Crystal, Symmetry, Case, Functional, Remark, Density of states at the Fermi level [states/(eV atom)]
Pd2Si (dipalladium silicide), "P-62m, hexagonal", "random distribution of Si on the Pd sublattice, 5.8 defects per 100 lattice sites, i.e. 9% of the Pd sublattice", LDA on PBEsol geometries, "many defects may have changed form on relaxing; a cell changed shape, which a film might not allow", 0.26